r²SCAN gives a Zn atom (bonded to 4 O at 1.96 to 2.12 Å) in amorphous Ga-Zn mixed oxide with a molar Ga-to-Zn ratio of 1:2 (pristine, quenched model 1) (remark: such values missed their lab check; a learned potential made the glass) a ⁶⁷Zn NMR quadrupolar coupling parameter C_Q of 5.0 MHz and a ηQ of 0.39. LAK on r2SCAN geometries predicts that a Zn atom (bonded to 4 O; 3.45 Å from the defect) at an O vacancy holding one H (charge -1; as H on metal; the missing O was bonded to 3 Ga; nearest metals Ga at 1.4 Å, Ga at 1.6 Å, Ga at 2.2 Å, Ga at 3.4 Å and Zn at 3.4 Å) in amorphous Ga-Zn mixed oxide with a molar Ga-to-Zn ratio of 2:1 (remark: such values missed their lab check; a learned potential made the glass; metals trap two of the electrons, and in HSE06 such forms are almost never as stable as charge +1) has a ⁶⁷Zn NMR quadrupolar coupling parameter C_Q of -19.2 MHz. HSE06 on r2SCAN geometries predicts that a Zn atom (bonded to 5 O; 3.90 Å from the defect) at interstitial H (charge -1; as H on metal; nearest metals In at 1.8 Å, Zn at 2.0 Å, Ga at 2.9 Å, Ga at 3.0 Å and Ga at 3.2 Å) in a-InGaZnO4 (remark: such values missed their lab check; a learned potential made the glass; usually not the lowest form at this charge; includes a lasting rearrangement of the glass) has a ⁶⁷Zn NMR quadrupolar coupling parameter C_Q of -10.6 MHz. r²SCAN gives a Zn atom (bonded to 4 O; 3.69 Å from the defect) at an O vacancy holding one H (charge -1; as H on metal; the missing O was bonded to 1 In, 2 Ga and 1 Zn; nearest metals Ga at 1.7 Å, Ga at 1.7 Å, Zn at 1.9 Å, In at 2.6 Å and Ga at 3.2 Å) in amorphous In-Ga-Zn-O (In:Ga:Zn = 1:3:6) (remark: such values missed their lab check; a learned potential made the glass; metals trap two of the electrons, and in HSE06 such forms are almost never as stable as charge +1) a ⁶⁷Zn NMR quadrupolar coupling parameter C_Q of 20.2 MHz and a ηQ of 0.56. r2SCAN with semicore states predicts that a Zn atom (bonded to 4 O at 1.90 to 2.00 Å) in amorphous In-Ga-Zn-O (In:Ga:Zn = 1:3:2) (pristine, quenched model 1) (remark: such values missed their lab check; a learned potential made the glass) has a ⁶⁷Zn NMR quadrupolar coupling parameter C_Q of -18.4 MHz. HSE06 on r2SCAN geometries gives a Zn atom (bonded to 4 O; 3.42 Å from the defect) at an O vacancy (charge +2; the missing O was bonded to 1 In and 2 Ga; nearest metals Ga at 2.6 Å, In at 2.7 Å, Ga at 3.1 Å, Ga at 3.3 Å and Zn at 3.4 Å) in amorphous In-Ga-Zn-O (In:Ga:Zn = 1:4:1) (remark: such values missed their lab check; a learned potential made the glass; includes a lasting rearrangement of the glass) a ⁶⁷Zn NMR quadrupolar coupling parameter C_Q of 22.6 MHz. r2SCAN with semicore states predicts that a Zn atom (bonded to 4 O at 1.92 to 2.05 Å) (the higher in coupling of 2 such) in amorphous In-Zn oxide (In:Zn = 1:3) (defect-free, quenched sample 2) (remark: such values missed their lab check; a learned potential made the glass) has a ⁶⁷Zn NMR quadrupolar coupling parameter C_Q of 20.9 MHz. LAK on r2SCAN geometries predicts that a Zn atom (bonded to 4 O; 2.43 Å from the defect) at interstitial H (charge -1; as a hydroxyl; nearest metals Zn at 2.4 Å, Zn at 2.5 Å, In at 2.7 Å, Zn at 2.8 Å and Zn at 3.3 Å) in amorphous In-Ga-Zn-O (In:Ga:Zn = 1:1:2) (remark: such values missed their lab check; a learned potential made the glass; metals trap two of the electrons, and in HSE06 such forms are almost never as stable as charge +1; includes a lasting rearrangement of the glass) has a ⁶⁷Zn NMR quadrupolar coupling parameter C_Q of 18.4 MHz.